According to DD-r2SCANH, AsOF (space group Cc) ((100) biaxial strain, ε = +2%) has a computed band-gap energy of 7.56 eV.

According to r²SCAN, Al3Te2Se2 (space group C2/m) ((100) biaxial strain, ε = +1.5%) has a computed band-gap energy of 0.00 eV.

According to mTASK, Ga2InPAs2 (space group P3m1) has a computed band-gap energy of 1.18 eV.

According to GGA-PBEsol, BaCrFeP2O8 (space group R3) has a computed band-gap energy of 0.00 eV.

According to GFN1-xTB (tight binding), GeSi4C2 (space group R3m) has a computed band-gap energy of 0.00 eV.

At the SOGGA level, Co2PdSe4 (space group P-1) (C2/m order) shows a computed band-gap energy of 0.00 eV.

According to optPBE-vdW, NbV4Rh5 (space group P4/mmm) (-1.2% strain applied along the [100] axis) has a computed band-gap energy of 0.00 eV.

At the PBEsol0 level, Ba4AsTe2Br (space group I4/mmm) (at the lattice parameters of Ba4SbTe2Br) shows a computed band-gap energy of 2.12 eV.

According to HSE06+D3(BJ), C4H6N2Te2Ge (space group Pmmn) has a computed band-gap energy of 3.56 eV.

According to r²SCAN, Ni2Fe2Co3 (space group R3m) has a computed band-gap energy of 0.00 eV.

At the HSE level, Cd4ZnS5 (space group R3m) (+0.8% biaxial strain in the (0001) plane) shows a computed band-gap energy of 2.22 eV.

According to HSE, Ba2Ir2Al7Cd (space group P2/m) has a computed band-gap energy of 0.00 eV.